First-principles data

We ran HISS on Ga_Hf near the a-HfO<sub>2</sub>/a-In<sub>3</sub>GaZn<sub>2</sub>O<sub>8</sub> interface (0.7 Å into the amorphous HfO2 from interface 2, at a site bonded to 8 O) (remark: one site in one model; shallow levels aren't counted) and found that its stable charge state q at E<sub>F</sub> = E<sub>V</sub> (amorphous In<sub>3</sub>GaZn<sub>2</sub>O<sub>8</sub>) is 0.00 e and its q at E<sub>F</sub> = E<sub>CBM</sub> of amorphous In<sub>3</sub>GaZn<sub>2</sub>O<sub>8</sub> is -1 e.